Calculated properties

With HSE, we obtain for N_O–Sc_Hf in o-hafnium(IV) oxide in Pca21, no. 29 (charge +3, spin 1/2, on the O site with 3 Hf at a mean 2.10 Å, about C1 symmetry, nucleus: Sc with 6 O at 1.96 to 2.27 Å and 1 N at 2.29 Å, part of the defect, 2.29 Å from the atom with the most spin) (remark: the electron may be partly the host's own) a net spin on the atom (in its Voronoi cell) of 0.013 electrons, a net s spin on the atom (in its PAW sphere) of -0.001 electrons and a net d spin on the atom (in its PAW sphere) of 0.009 electrons.
With PBEsol (partly with r²SCAN force constants) + T-matrix and Boltzmann transport, we obtain for Sb on Mg's site in MgO in Fm-3m (charge -1, no free-carrier scattering, 1e20 defects/cm³) (remark: the same calculation in r2SCAN missed its lab check on dopants that give free carriers) a mean phonon-defect scattering rate from the mass change alone (2 THz) of 2.7 ns⁻¹, a mean phonon-defect scattering rate from the mass change alone (3 THz) of 39 ns⁻¹, a mean phonon-defect scattering rate from the mass change alone (4 THz) of 400 ns⁻¹, a mean phonon-defect scattering rate from the mass change alone (6 THz) of 62 ns⁻¹, a mean phonon-defect scattering rate from the mass change alone (8 THz) of 26 ns⁻¹ and a mean phonon-defect scattering rate from the mass change alone (12 THz) of 20 ns⁻¹.